Computed values

Formula	Symmetry	Case	Functional	Conduction band minimum below the vacuum level [eV]
AcSe2Tl	R-3m	(11-20) slab, 13.5 Å thick film	HSE	2.22